rev-vdW-DF2 predicts that AlI2 on the mixed aluminum/nickel-terminated NiAl (110) surface (remark: some starts fell apart, so it may be short-lived) has a d_min(Al–Ni), adsorbate Al to surface Ni of 2.42 Å, a minimum Al-Al bond length between adsorbate and surface of 2.83 Å and an intra-adsorbate Al–I bond length of 2.57 Å.

rev-vdW-DF2 gives single-atom Al adsorbate on the Ni(111) facet a d_min(Al–Ni), adsorbate Al to surface Ni of 2.34 Å.